DFT results

Task: estimate the SevenNet-l3i5 (machine-learned potential) result for an Al8Rh(110) slab [I4/mmm] (thickness t = 11.9 Å).
Answer: E_surf 0.68 J m-2

Task: estimate the DFT (PBEsol) result for a N substitutional on O (site 3 of 6) in CuI2O6 [P2_1] (1/24 substitution).
Answer: total spin magnetic moment of the cell 3 μ_B and largest single-site spin moment (m_max) 0.599 μ_B

Task: estimate the vdW-DF2 result for PbSnPt6 [P4/mmm].
Answer: atomic volume 19.3 Å³/atom

Task: estimate the r2SCAN+SOC result for an Ir2Hf2La(100) slab [I4/mmm] (thickness t = 6.7 Å).
Answer: work function φ 3.74 eV

Task: estimate the HSE06 hybrid DFT result for the (100) surface of BaCrS2 [P4/nmm] (11.4 Å film) (remark: doubtful: it includes the strain energy of another functional's geometry).
Answer: E_surf 0.58 J m-2

Q: What does HSE06 hybrid DFT give for the (001) surface of ScGa2AlO6 [C2/c] (5.2 Å film)?
A: The conduction band minimum below the vacuum level is 3.69 eV.

Task: estimate the r2SCAN meta-GGA result for a Bi substitutional on Mg in Sn2ZnMgAs4 [I-4] (1/5 substitution).
Answer: energy of substitution 3.06 eV

Q: What does HSE06 hybrid DFT give for Te substituting for P (next to 4 Ga) in InGa3P4 [Amm2] (1 in 16) (remark: doubtful: it includes the strain energy of another functional's geometry)?
A: The energy of substitution is 1.35 eV.